MgIr5 (R32) was studied in r2SCAN, where its 400–700 nm absorption cross section per volume of a sphere in water in the small-particle limit equals 8.9 μm²/μm³ and its 700–1350 nm absorption cross section per volume of a sphere in water in the small-particle limit equals 3.0 μm²/μm³.
Within r2SCAN, Y2NiPt3Al4 (P-4m2) is found to have an electric field gradient Vzz at Y of 4.43 ×10²¹ V/m², a (Vxx − Vyy)/Vzz at the Y site of 0.06, an electric field gradient Vzz at Ni of -2.55 ×10²¹ V/m², a (Vxx − Vyy)/Vzz at the Ni site of 0.00, a magnitude of the Ni quadrupole coupling constant of 9.98 MHz and a Ni NQR frequency ν_NQR (highest line) of 4.99 MHz.